PET-OMAD-S (machine-learned potential) predicts that Ga3AsSb2 in Imm2 (-0.8% uniaxial strain along [100]) has an energy relative to the unstrained cell of 0.394 meV/atom and a uniaxial stress, positive in tension of -0.610 GPa.
SCAN gives LuAuGe in P63mc (+1% uniaxial strain along [0001]) an energy relative to the unstrained cell of 0.614 meV/atom and a uniaxial stress, positive in tension of 1.043 GPa.
PET-OMat-S+D3(BJ) (machine-learned potential) gives calcium cadmium zinc oxide (CaCdZn2O4) in Amm2, #38 (+3% biaxial strain in the (010) plane) an energy relative to the unstrained cell of 13.21 meV/atom and a mean in-plane stress, positive in tension of 4.651 GPa.
PBE+D3 predicts that Ag2PbAsI in P3m1 (+1.5% biaxial strain in the (0001) plane, other dimensions held) has an energy relative to the unstrained cell of 2.989 meV/atom and a mean in-plane stress, positive in tension of 1.108 GPa.
CHGNet 0.3.0 (machine-learned potential) gives Ti4C3N in R-3m (-1% biaxial strain in the (0001) plane) an energy relative to the unstrained cell of 2.411 meV/atom and a mean in-plane stress, positive in tension of -3.716 GPa.
PBE+D3(BJ) predicts that HfZrSe4 in P-3m1 (+3.6% shear strain between [1-100] and [11-20]) has an energy relative to the unstrained cell of 4.627 meV/atom and a shear stress of 1.690 GPa.
MACE-MPA-0 (machine-learned potential) predicts that ruthenium iridium oxide (RuIr3O8) in R-3, #148 (+1% biaxial strain in the (11-20) plane) has an energy relative to the unstrained cell of 2.799 meV/atom and a mean in-plane stress, positive in tension of 4.370 GPa.
Stillinger-Weber (force field) gives ZnCd3Se2Te2 in Cm, #8 (-1% uniaxial strain along [001]) an energy relative to the unstrained cell of 0.612 meV/atom and a uniaxial stress, positive in tension of -0.661 GPa.